Calculated properties

[DFT (PBEsol)] La8SbPTe6 [C2/m]: density = 6.587 g/cm³, mean distance to the nearest neighbour = 3.120 Å, lattice constant a = 29.66 Å, lattice constant b = 4.451 Å, lattice constant c = 7.777 Å, β of the conventional cell = 94.73 °
[hybrid DFT (HSE06)] PbZn3SSe3 [Pmm2]: density = 5.452 g/cm³, mean distance to the nearest neighbour = 2.503 Å, lattice constant a = 4.056 Å, lattice constant b = 8.854 Å, lattice constant c = 5.701 Å, mean distance from Zn to its 4 nearest neighbours = 2.466 Å
[DFT (r2SCAN)] HfZr3Co4Ni4Zn4 [P-43m]: density = 9.063 g/cm³, mean distance to the nearest neighbour = 2.595 Å, lattice constant a = 6.009 Å, mean distance from Zr to its 8 nearest neighbours = 2.606 Å, mean distance from Hf to its 8 nearest neighbours = 2.589 Å
[DFT (r2SCAN)] Sr2Au2Sb [P4/mbm]: density = 8.281 g/cm³, mean distance to the nearest neighbour = 2.967 Å, lattice constant a = 7.867 Å, lattice constant c = 4.477 Å, mean distance from Sb to its 4 nearest neighbours = 3.121 Å
[rev-vdW-DF2] Zn2Ga4SeS7 [Pm]: density = 4.085 g/cm³, mean distance to the nearest neighbour = 2.326 Å, lattice constant a = 6.440 Å, lattice constant b = 3.725 Å, lattice constant c = 12.27 Å, β of the conventional cell = 100.0 °
[hybrid DFT (HSE06)] Rb6TeSe5 [P31m]: density = 3.461 g/cm³, mean distance to the nearest neighbour = 2.992 Å, lattice constant a = 9.493 Å, lattice constant c = 6.365 Å, mean distance from Se to its nearest neighbour = 2.441 Å, mean distance from Te to its nearest neighbour = 2.576 Å
[DFT (r2SCAN)] TiV3In2 [Amm2]: density = 7.241 g/cm³, mean distance to the nearest neighbour = 2.665 Å, lattice constant a = 4.578 Å, lattice constant b = 4.575 Å, lattice constant c = 9.423 Å, mean distance from V to its 4 nearest neighbours = 2.565 Å
[DFT (r2SCAN)] Nb3Ti3Ge2Si [P-62m]: density = 6.769 g/cm³, mean distance to the nearest neighbour = 2.599 Å, lattice constant a = 6.840 Å, lattice constant c = 3.607 Å, mean distance from Nb to its 11 nearest neighbours = 2.894 Å
[DFT (r2SCAN)] Sr4CaCdAl14 [I-42m]: density = 3.100 g/cm³, mean distance to the nearest neighbour = 2.832 Å, lattice constant a = 6.387 Å, lattice constant c = 23.13 Å, mean distance from Ca to its 8 nearest neighbours = 3.045 Å, mean distance from Cd to its 8 nearest neighbours = 2.953 Å
[r2SCAN+D3(BJ)] Al3GaS4I4 [Cm]: density = 3.671 g/cm³, mean distance to the nearest neighbour = 2.348 Å, lattice constant a = 10.28 Å, lattice constant b = 7.633 Å, lattice constant c = 9.067 Å, β of the conventional cell = 90.22 °
[DFT (r2SCAN)] CuCoTiSe4 [Imma]: density = 5.958 g/cm³, mean distance to the nearest neighbour = 2.399 Å, lattice constant a = 7.156 Å, lattice constant b = 7.366 Å, lattice constant c = 10.28 Å, mean distance from Ti to its 6 nearest neighbours = 2.544 Å
[DFT (PBEsol)] MnFeCu4Ga6 [I4/mmm]: density = 8.552 g/cm³, mean distance to the nearest neighbour = 2.523 Å, lattice constant a = 4.163 Å, lattice constant c = 17.55 Å, mean distance from Fe to its 8 nearest neighbours = 2.473 Å, mean distance from Mn to its 8 nearest neighbours = 2.473 Å
[hybrid DFT (HSE06)] BaTa2Se5S [Cm]: density = 5.687 g/cm³, mean distance to the nearest neighbour = 2.518 Å, lattice constant a = 12.29 Å, lattice constant b = 4.829 Å, lattice constant c = 9.772 Å, β of the conventional cell = 111.1 °
[DFT (r2SCAN)] Ti3NbNi4 [I4mm]: density = 7.198 g/cm³, mean distance to the nearest neighbour = 2.514 Å, lattice constant a = 4.355 Å, lattice constant c = 11.47 Å, mean distance from Ti to its 14 nearest neighbours = 2.820 Å, mean distance from Nb to its 14 nearest neighbours = 2.824 Å
[DFT (PBEsol)] Fe12GaGe3 [Imm2]: density = 8.548 g/cm³, mean distance to the nearest neighbour = 2.488 Å, lattice constant a = 5.088 Å, lattice constant b = 8.300 Å, lattice constant c = 8.811 Å, mean distance from Ge to its 12 nearest neighbours = 2.555 Å
[DFT (r2SCAN)] Hf3TiV6Mo4 [Cm]: density = 9.561 g/cm³, mean distance to the nearest neighbour = 2.623 Å, lattice constant a = 13.18 Å, lattice constant b = 4.435 Å, lattice constant c = 7.712 Å, β of the conventional cell = 101.2 °
[DFT (PBEsol)] BiSb3TeS5 [Pm]: density = 5.560 g/cm³, mean distance to the nearest neighbour = 2.627 Å, lattice constant a = 11.51 Å, lattice constant b = 3.926 Å, lattice constant c = 11.85 Å, β of the conventional cell = 105.9 °
[DFT (PBEsol)] Mo4RuRh7Co4 [Fmm2]: density = 11.51 g/cm³, mean distance to the nearest neighbour = 2.599 Å, lattice constant a = 7.468 Å, lattice constant b = 7.497 Å, lattice constant c = 14.85 Å, mean distance from Ru to its 12 nearest neighbours = 2.647 Å
[DFT (r2SCAN)] Ti6CoRu7Al2 [C2]: density = 8.245 g/cm³, mean distance to the nearest neighbour = 2.597 Å, lattice constant a = 6.066 Å, lattice constant b = 12.13 Å, lattice constant c = 6.063 Å, β of the conventional cell = 90.15 °
[DFT (r2SCAN)] Ti8InPbSn2 [Imm2]: density = 7.074 g/cm³, mean distance to the nearest neighbour = 2.758 Å, lattice constant a = 4.750 Å, lattice constant b = 11.33 Å, lattice constant c = 8.223 Å, mean distance from Pb to its 11 nearest neighbours = 2.962 Å
[DFT (r2SCAN)] Cu3AuAg2Zn8 [Pm]: density = 8.934 g/cm³, mean distance to the nearest neighbour = 2.485 Å, lattice constant a = 7.121 Å, lattice constant b = 4.242 Å, lattice constant c = 7.367 Å, β of the conventional cell = 109.8 °
[hybrid DFT (HSE06)] Zn2GeO4 [I-42d]: density = 5.181 g/cm³, mean distance to the nearest neighbour = 1.818 Å, lattice constant a = 7.155 Å, lattice constant c = 6.695 Å, mean distance from Ge to its 4 nearest neighbours = 1.756 Å [measured: Zn2GeO4 (hexagonal, R-3): density = 4.82 g/cm³]
[r2SCAN+rVV10] Tl2SnF2Br2Cl2 [C2/m]: density = 5.731 g/cm³, mean distance to the nearest neighbour = 2.432 Å, lattice constant a = 9.046 Å, lattice constant b = 9.801 Å, lattice constant c = 6.803 Å, β of the conventional cell = 130.1 °
[hybrid DFT (HSE06)] Ba3Sr2CaO6 [C2]: density = 5.378 g/cm³, mean distance to the nearest neighbour = 2.535 Å, lattice constant a = 6.516 Å, lattice constant b = 11.24 Å, lattice constant c = 6.452 Å, β of the conventional cell = 109.1 °